DFT results

| Crystal | Case | Method | Remark | Typical spacing between each lanthanum atom and the closest other lanthanum atom [Å] | Typical La→Al NN distance [Å] | Typical spacing between each aluminum atom and the closest other aluminum atom [Å] |
|---|---|---|---|---|---|---|
| Al2La in amorphous form | generated by melt quenching | GGA-PBEsol | a learned potential made the glass | 3.51 | 3.09 | 2.63 |